Simulation summary

formula	symmetry	case	functional	μ_n at 300 K from AMSET [cm2/V·s]	AMSET-predicted Seebeck coefficient α at 300 K for 10¹⁹ cm⁻³ electron doping [μV/K]	n-type PF_max at 300 K calculated with AMSET [μW/(cm K²)]
tetragonal BiOBr	P4/nmm	temperature: 300, carriers: electrons, doping: 19	AMSET in r²SCAN with spin-orbit coupling	28	-201	5.9